Simulation summary

r2SCAN+rVV10 predicts that a gain peak (mostly the O-H stretch of OH bonded to Si) in the infrared difference spectrum (after less before, reacting groups only, field normal to the surface, 20 cm-1 line width) of the step O-H* + MoO2Cl2 → O-MoO2Cl* + HCl on Si(100)-(2×1) surface made up of H–Si–Si–OH dimers with all OH groups on one side of the row (cell covering 1.2 square nanometres) (remark: not checked against measurements; this method's intensities are noisy on Si and Ge, and weak ones by twofold or more; the product may have lower forms) has an infrared intensity gained (per cell, as that of one line of the same height) of 1.7 km/mol.